DFT results

[optB88-vdW] HfZrZnGa intermetallic (space group F222): mean density of states in a window of roughly ±0.4 eV centred on EF = 0.681 states/eV per atom
[PBEsol] Ti2FeAl3 intermetallic (space group R-3m): mean density of states in a window of roughly ±0.4 eV centred on EF = 1.050 states/eV per atom, spin polarization near EF = -6.07 %, maximum zone-centre phonon frequency ω_max of the modelled cell = 553.5 cm-1, maximum atom-resolved spin moment = 1.322 μB